Crystal	Space group	System	Theory	Remark	Hole mass (harmonic mean over directions) [m_e]
Zn2TiSnO6	R3	+0.5% uniaxial strain along [0001]	vdW-DF2	doubtful	2.816
chromium(VI) oxide	Ama2	-	PBE+D3(BJ)	doubtful	2.545
α-Si3N4	P31c	+0.5% uniaxial strain along [1-100]	GFN1-xTB (tight binding)	doubtful	2.382
MgGa2S2Se2	C2	-	PBE	-	0.494